Computed values

Co2Pt (C2/m) was studied in r2SCAN, where its partial DOS of Co 3d states at E_F per eV and Co atom equals 0.89 and its partial DOS of Pt 5d states at E_F per eV and Pt atom equals 0.39.